{"compound": "gaseous ScCl3(py)", "system": "name: trichloro(pyridine)scandium", "method": "ωB97M-V without VV10//ωB97X-D3(BJ)", "permanent dipole moment [D]": 8.58}
{"compound": "gaseous Rh(CH3S)(CO)4", "method": "ωB97X-D3(BJ)", "total dipole moment [D]": 2.26}